First-principles data

BEEF-vdW run on hcp Al, Nb substitutional (Nb_Al), dopant: Nb, 3.12% (remark: doubtful: the k-mesh, or the interpolation on it, may be too coarse) finished: density of states within about 0.4 eV of the Fermi level = 0.386 states/eV per atom
MS-PBEl run on Pt₂AgSe₄ in I4₁/amd finished: density of states within about 0.4 eV of the Fermi level = 0.447 states/eV per atom
DFT (LDA) run on Ti₃WAl₂ in P4/mmm finished: density of states within about 0.4 eV of the Fermi level = 0.762 states/eV per atom
optB86b-vdW run on Mg₈LaSb₆ in R3̄, Bi on the Sb site (Bi_Sb), 1 out of 12 finished: density of states within about 0.4 eV of the Fermi level = 0.230 states/eV per atom
revTPSS run on Mg4Au3In in R-3m, Mn substituting for Mg (next to 5 Au, 3 In and 6 Mg), 25% Mn finished: density of states within about 0.4 eV of the Fermi level = 0.361 states/eV per atom, spin polarisation near the Fermi level = -17.28 %, net spin moment of the cell = 3.86 μB, largest spin moment on one atom = 3.841 μB
AM05 run on Ca₆VO₈ in I4/mmm, neutral Ca self-interstitial (Caᵢ), supercell of 30 atoms (remark: doubtful: the average over energy may be far from the value at the Fermi level itself, and can even change the other way) finished: density of states within about 0.4 eV of the Fermi level = 0.207 states/eV per atom
DFT-HSE06 run on Fe₅Co₃B₈ in Pm, neutral B-site vacancy (V_B) (site 7 of 8), supercell of 32 atoms finished: density of states within about 0.4 eV of the Fermi level = 0.233 states/eV per atom, spin polarisation near the Fermi level = -12.70 %, net spin moment of the cell = 29.94 μB, largest spin moment on one atom = 2.651 μB
r²SCAN+rVV10 run on CaAg₆Ga₄ in P6̄m2, Pt on the Ag site (Pt_Ag) (10-fold site), 1 out of 18 finished: density of states within about 0.4 eV of the Fermi level = 0.348 states/eV per atom
optB88-vdW run on B2 CoGa in Pm-3m finished: density of states within about 0.4 eV of the Fermi level = 0.629 states/eV per atom
DFT-HSE06 run on Sn₂Si₄C₃Ge₃ in Pm, neutral Si antisite on the Sn site (Si_Sn) (next to 1 C), supercell of 24 atoms finished: density of states within about 0.4 eV of the Fermi level = 0.173 states/eV per atom
DFT (LDA) run on Y₃Si₂ in P4/mbm, neutral Y-site vacancy (V_Y) (6-fold site), supercell of 30 atoms finished: density of states within about 0.4 eV of the Fermi level = 0.770 states/eV per atom
r²SCAN+rVV10 run on TiTa₄NbC₆ in P3m1, neutral Ta-site vacancy (V_Ta) (site 3 of 4), supercell of 48 atoms finished: density of states within about 0.4 eV of the Fermi level = 0.287 states/eV per atom
DFT-r2SCAN run on Y₅Ir₂In₄ in Pbam, neutral In antisite on the Ir site (In_Ir), supercell of 44 atoms finished: density of states within about 0.4 eV of the Fermi level = 0.506 states/eV per atom
r²SCAN+SOC run on Y8SnSb3Te4 in R-3m, neutral Sb vacancy, 32-atom cell finished: density of states within about 0.4 eV of the Fermi level = 0.398 states/eV per atom
DFT-HSE06 run on ZrIrGa₅ in P4/mmm, neutral Ir-site vacancy (V_Ir), supercell of 28 atoms finished: density of states within about 0.4 eV of the Fermi level = 0.291 states/eV per atom
DFT-HSE06 run on WAs2 in C2/m, Bi substituting for As (8-fold site), 1 in 24 finished: density of states within about 0.4 eV of the Fermi level = 0.307 states/eV per atom